Computed values

[CCSD(T)//ωB97X-D3(BJ)] gas-phase ion-pair dissociation e⁻ + InCl2(OH2) → InCl(OH2)⁺ + Cl⁻ + e⁻ (remark: not checked against measurements): thermochemical threshold Eth(0 K) = 7.14 eV
[B2GP-PLYP-D3(BJ)//ωB97X-D3(BJ)] dissociative electron attachment to gas-phase TaCl2Br yielding Br⁻ and TaCl2 (remark: not checked against measurements; a ground state's spin is unsure): thermochemical threshold Eth(0 K) = 0.89 eV
[r2SCAN-D4//ωB97X-D3(BJ)] the gas-phase dissociative ionization e⁻ + CF3CF2CH3 → CH3CF2CF2 + F⁺ + 2 e⁻, parent molecule: 1,1,1,2,2-pentafluoropropane: thermochemical threshold Eth(0 K) = 22.76 eV
[r2SCAN-D4//ωB97X-D3(BJ)] gas-phase ion-pair formation e⁻ + MoO(NMe2)2 → MoO(NMe2)⁺ + NMe2⁻ + e⁻ (remark: not checked against measurements): thermochemical threshold Eth(0 K) = 9.90 eV
[ωB97M-V//ωB97X-D3(BJ)] gas-phase dissociative ionization e⁻ + ZrMeCl → ZrCl⁺ + CH3 + 2 e⁻ (remark: not checked against measurements; a ground state's spin is unsure): thermochemical threshold Eth(0 K) = 9.64 eV
[B2GP-PLYP-D3(BJ)//ωB97X-D3(BJ)] gas-phase dissociative electron attachment e⁻ + WO2(OMe) → WO2⁻ + OCH3 (remark: not checked against measurements; spin-contaminated): thermochemical threshold Eth(0 K) = 3.02 eV
[B2GP-PLYP-D3(BJ)//ωB97X-D3(BJ)] gas-phase dipolar dissociation e⁻ + IrO → Ir⁺ + O⁻ + e⁻ (remark: not checked against measurements; a ground state's spin is unsure): thermochemical threshold Eth(0 K) = 12.23 eV
[r2SCAN-D4//ωB97X-D3(BJ)] the gas-phase dissociative electron attachment e⁻ + NEtMe2 → (CH3)2NCHCH3 + H⁻, parent molecule: ethyldimethylamine (remark: not checked against measurements): thermochemical threshold Eth(0 K) = 2.96 eV
[ωB97M-V//ωB97X-D3(BJ)] electron-impact ion-pair formation from gas-phase Y(SH)2 yielding Y(SH)⁺ and SH⁻ (remark: not checked against measurements): thermochemical threshold Eth(0 K) = 7.65 eV
[B2GP-PLYP-D3(BJ)//ωB97X-D3(BJ)] F-loss channel forming OsF⁻ in DEA to gaseous OsF2 (remark: not checked against measurements): thermochemical threshold Eth(0 K) = 3.52 eV
[CCSD(T)//ωB97X-D3(BJ)] gas-phase electron-impact dissociative ionization e + VCl3(SH) → VCl2(SH)⁺ + Cl + 2e (remark: not checked against measurements; some of this molecule's thresholds have a large triples correction; spin-contaminated): thermochemical threshold Eth(0 K) = 12.18 eV
[CCSD(T)//ωB97X-D3(BJ)] the gas-phase dissociative ionization e⁻ + SeCl(NH2) → SeCl⁺ + NH2 + 2 e⁻ (remark: not checked against measurements): thermochemical threshold Eth(0 K) = 11.92 eV
[B2GP-PLYP-D3(BJ)//ωB97X-D3(BJ)] gas-phase dissociative ionization e⁻ + WO2(OH)(OtBu) → WO2(OtBu)⁺ + OH + 2 e⁻ (remark: not checked against measurements): thermochemical threshold Eth(0 K) = 13.35 eV
[ωB97M-V//ωB97X-D3(BJ)] dissociative electron attachment to gas-phase MoHF2 yielding F⁻ and MoHF (remark: not checked against measurements): thermochemical threshold Eth(0 K) = 2.04 eV
[r2SCAN-D4//ωB97X-D3(BJ)] gas-phase electron-impact dissociative ionization e + CH2FCH2 → C2H4⁺ + F + 2e, parent molecule: 2-fluoroethyl radical (remark: not checked against measurements): thermochemical threshold Eth(0 K) = 12.43 eV
[r2SCAN-D4//ωB97X-D3(BJ)] gas-phase dissociative ionization e⁻ + P(OMe) → P⁺ + OCH3 + 2 e⁻ (remark: not checked against measurements): thermochemical threshold Eth(0 K) = 13.81 eV